* ZrAg2SrSe4 (Cmm2): r²SCAN (remark: doubtful: it relaxed to a cell whose proportions differ from the given one's by over 8%) electron effective mass 0.57 electron masses